Crystal  Symmetry  Method  Remark  LO phonon at Γ [cm⁻¹]  experimental value
T′-Nd2CuO4  I4/mmm  PBEsol+U, on the crystal relaxed again in that, with a U of 7 eV on Cu  the highest of several in any direction  577  -
K3SbS4  Cmc21  revPBE+D3  the highest of several in any direction  375  -
scheelite LiYF$_{4}$  -  HSEsol  the highest of several in any direction  589  -
perovskite KMgF$_{3}$  -  BLYP  the highest of several  508  -
xenotime YPO4  I41/amd  DFT (r2SCAN)  the highest of several in any direction  1181  -
ErPO$_{4}$  I4$_{1}$/amd, No. 141  HSE06+D3  the highest of several in any direction  1225  -
scheelite-type CaWO$_{4}$  -  PBE+U  the highest of several in any direction  868  -
inverse spinel NiFe$_{2}$O$_{4}$  Imma, No. 74  r²SCAN+rVV10  the highest of several in any direction; with HSE06's ε∞  712  -
rock salt TiN  Fm$\bar{3}$m, No. 225  optB88-vdW  the same as its TO mode, since it is a metal in this method  515  -
cryolite-type K$_{3}$YF$_{6}$  P2$_{1}$/c, No. 14  DFT (LDA)  the highest of several in any direction  488  -
calomel (HgCl)  -  HSE06+D3  the highest of several in any direction  289  -
K$_{4}$Nb$_{6}$O$_{17}$  Pna2$_{1}$, No. 33  PBE+D3  the highest of several in any direction  917  -
Mg$_{3}$Al$_{2}$Si$_{3}$O$_{12}$ garnet  -  revPBE  the highest of several  994  -
mcconnellite (CuCrO$_{2}$)  -  r²SCAN+D4  the highest of several in any direction; with HSE06's ε∞  778  -
RbCoF$_{3}$  Pm$\bar{3}$m, No. 221  r²SCAN+U  the highest of several; with HSE06's ε∞  477  -
K$_{2}$SO$_{4}$  Pnma, No. 62  PBE0  the highest of several in any direction  1219  -
scheelite-type SrMoO$_{4}$  -  r²SCAN0  the highest of several in any direction  960  -
Rb$_{2}$ZrF$_{6}$  P$\bar{3}$m1, No. 164  DFT-PBEsol  the highest of several in any direction  573  -
ferroelectric NaNO$_{2}$  -  DFT-PBE  the highest of several in any direction  1324  -
kyawthuite (BiSbO$_{4}$)  C2/c, No. 15  revPBE+D3  the highest of several in any direction  713  -
Cs2SO4  Pnma  r²SCAN+D4  the highest of several in any direction  1154  -
monoclinic KLuW$_{2}$O$_{8}$  -  r²SCAN0  the highest of several in any direction  989  -
B1 CdO  -  vdW-DF2  the same as its TO mode, since it is a metal in this method  210  zone-centre LO phonon 527 cm⁻¹ (cubic)
2H-WSe$_{2}$  P6$_{3}$/mmc, No. 194  RPBE  it relaxed far from the starting structure; the highest of several in any direction  294  -